Computed values

- Sr2IrSi2 (C2/m): r2SCAN EFG Vzz (Ir) -9.20 ×10²¹ V/m², EFG asymmetry parameter η at the Ir site 0.86, magnitude of e²qQ/h at the Ir site 182 MHz, highest-frequency Ir NQR line 101 MHz
- tetragonal dysprosium orthoniobate, substitutional W on the Nb site (W_{Nb}), Δμ at the growth limit of lowest defect ΔHf: r2SCAN with HSE06 band edges formation energy for EF in the middle of the band gap -0.95 eV
- YIr2Ga3 (Cmcm): r2SCAN EFG Vzz (Ir) -14.3 ×10²¹ V/m², EFG asymmetry parameter η at the Ir site 0.83, magnitude of e²qQ/h at the Ir site 282 MHz, highest-frequency Ir NQR line 157 MHz
- Sr2Au2Bi3 (C2/m): r2SCAN+rVV10 EFG Vzz (Au) 4.79 ×10²¹ V/m², EFG asymmetry parameter η at the Au site 0.71, magnitude of e²qQ/h at the Au site 63.3 MHz, highest-frequency Au NQR line 34.2 MHz
- Li6TlIrO6 (R-3m): r2SCAN EFG Vzz (Ir) 28.9 ×10²¹ V/m², EFG asymmetry parameter η at the Ir site 0.29, magnitude of e²qQ/h at the Ir site 569 MHz, highest-frequency Ir NQR line 289 MHz
- NiMn2O6 (P-31m): r2SCAN spin-wave stiffness 1660 meV Å², exchange stiffness parameter 16 pJ/m
- KGaBr6 (P1): r2SCAN+rVV10 shifted to the HSE06 gap Abbe number Vd 12
- I-42d ZnSnP2(100) on I-42d MgSiAs2(001), fit 3: r2SCAN+rVV10 (remark: not checked against measurements) band offset VBM(ZnSnP2) − VBM(MgSiAs2) 0.14 eV
- V2IrC (R-3m): r2SCAN magnitude of e²qQ/h at the Ir site 260 MHz, highest-frequency Ir NQR line 130 MHz
- Pd3Au4Zn2 (Immm), 197Au Mössbauer spectrum: r2SCAN Mössbauer quadrupole splitting of gold -0.65 mm/s, EFG Vzz (Au) -5.59 ×10²¹ V/m², EFG asymmetry parameter η at the Au site 0.76
- Cu2HgGeSe2S2 (C2): GW (G₀W₀@HSE06) calculated minimum direct band gap 0.96 eV
- Ni5Ir (P4/mmm): r2SCAN + spin-orbit coupling magnetocrystalline anisotropy constant 0.31 MJ/m³, magnetic anisotropy ΔE 0.022 meV per magnetic atom
- Pd6PtAu (C2/m): r2SCAN + spin-orbit coupling magnetocrystalline anisotropy constant 3.56 MJ/m³, magnetic anisotropy ΔE 0.39 meV per magnetic atom, magnetic anisotropy field HK 35 T, magnetic hardness parameter 8.35, BH_max limit 13 kJ/m³
- BiMg2O2(PO4) (Pnma), substitutional vanadium on the Mg site, on the 4c site with fractional coordinates (0.41, 0.25, 0.8): r2SCAN with HSE06 band edges ZPL energy for electron capture by the +2 charge state 2.91 eV, Franck–Condon relaxation energy on electron trapping by the +2 charge state 1.22 eV, average phonon energy ⟨ħω⟩ for electron trapping at a defect of charge +2 75 meV, lower bound on the Huang–Rhys factor S for electron capture in charge state +2 16.3, classical energy barrier to non-radiative electron capture by the defect in charge state +2 0.59 eV, luminescence band maximum for radiative capture of an electron by the defect with charge +2 1.69 eV
- LiHgRhF6 (P-31c): r2SCAN magnitude of e²qQ/h at the Hg site 46.1 MHz, highest-frequency Hg NQR line 23.1 MHz
- KFeSeS (C2): r2SCAN + spin-orbit coupling magnetocrystalline anisotropy constant 0.11 MJ/m³, magnetic anisotropy ΔE 0.073 meV per magnetic atom